Simulation summary

Within r2SCAN+rVV10, a surface N atom (bonded to 2 H and Si, and to Al of the adsorbate; 0.9 Å below the adsorbate-free surface's top heavy atom) beside intact adsorbed AlMe3 on Si₃N₄ (amorphous, 4.3 NH₂ + 4.3 NH per nm²) (adsorption density 0.86 nm⁻²) (remark: one small patch, and a learned potential made the glass; the surface is metastable, as it has a lower form) is found to have a d_N-H of 1.02 Å, a d_N-Si of 1.81 Å and a surface–adsorbate N–Al bond length of 2.04 Å.